{"formula": "Si vacancy near the interface of a HfO2/SiO2 stack on Si(110)", "case": "0.8 Å into the Si from interface 1, the upper (110) face of Si against SiO2, at a site bonded to 1 O + 3 Si", "xc": "HSE06", "remark": "one site in one model; the carrier is trapped on other atoms nearby; this method missed its lab check", "isotropic 29Si hyperfine splitting constant of the atom bearing the most spin density, in the -1 charge state [MHz]": -377.8}
{"formula": "substitutional B on the Si sublattice with added H, close to the interface of SiO2 on Si(001) (model 2)", "case": "2.8 angstroms inside the silicon from interface 1", "xc": "HSE06", "remark": "one site in one model; this method missed its lab check", "isotropic 29Si hyperfine splitting constant of the atom bearing the most spin density, in the -1 charge state [MHz]": -142.5}
{"formula": "interstitial H near the Al2SiO5/GaN(0001) interface", "case": "a-Al2SiO5 on Ga-face GaN(0001), interface 1, 5.0 Å into the a-Al2SiO5, 1 O neighbours for q = +1, 1 Si for q = -1", "xc": "HSE06", "remark": "one site in one model; the H stays a proton, with its electrons on the stack's own atoms; this method missed its lab check", "isotropic 29Si hyperfine splitting constant of the atom bearing the most spin density, in the 0 charge state [MHz]": -464.9}
{"formula": "complex of one oxygen vacancy and 2 hydrogen atoms near the interface of HfO2 on Si(001)", "case": "a-HfO2, 1.1 Å from interface 1 = upper Si(001) surface in contact with HfO2", "xc": "HSE06", "remark": "one site in one model; this method missed its lab check", "isotropic 29Si hyperfine splitting constant of the atom bearing the most spin density, in the +1 charge state [MHz]": -139.0}
{"formula": "N vacancy with added H and F near the interface of Si3N4 on Si(001)", "case": "0.1 angstroms inside the silicon from interface 1", "xc": "HSE06", "remark": "one site in one model; this method missed its lab check", "isotropic 29Si hyperfine splitting constant of the atom bearing the most spin density, in the 0 charge state [MHz]": -245.0}
{"formula": "O vacancy near the o-HfO2(100)/a-SiO2 interface", "case": "site in the amorphous SiO2 film, 5.7 Å off interface 1, CN = 2 (Si)", "xc": "HSE06", "remark": "one site in one model; this method missed its lab check", "isotropic 29Si hyperfine splitting constant of the atom bearing the most spin density, in the +1 charge state [MHz]": -1110.4}
{"formula": "N vacancy near the amorphous Al2O3/amorphous Si3N4 interface", "case": "site in the amorphous Si3N4 film, 1.8 Å off interface 2, CN = 3 (Si)", "xc": "HSE06", "remark": "one site in one model; this method missed its lab check", "isotropic 29Si hyperfine splitting constant of the atom bearing the most spin density, in the +2 charge state [MHz]": -705.8}
{"formula": "O vacancy near the amorphous Y2O3/amorphous SiO2 interface", "case": "site in the amorphous SiO2 film, 4.3 Å off interface 1, CN = 2 (Si)", "xc": "HSE06", "remark": "one site in one model; this method missed its lab check", "isotropic 29Si hyperfine splitting constant of the atom bearing the most spin density, in the +1 charge state [MHz]": -1160.7}
{"formula": "Au_Si + H near the Si4O5N2/Si(001) interface", "case": "3.4 angstroms inside the silicon from interface 1", "xc": "HSE06", "remark": "one site in one model; this method missed its lab check", "isotropic 29Si hyperfine splitting constant of the atom bearing the most spin density, in the +1 charge state [MHz]": -80.2}
{"formula": "Si on C's site near the interface of nitrided SiO2 on the polar faces of 4H-SiC", "case": "0.4 Å into the 4H-SiC from interface 2, the C face, (000-1), of 4H-SiC against nitrided SiO2, at a site bonded to 1 O + 3 Si", "xc": "HSE06", "remark": "one site in one model; a charge may be bound only by the small cell; this method missed its lab check", "isotropic 29Si hyperfine splitting constant of the atom bearing the most spin density, in the -1 charge state [MHz]": -179.9}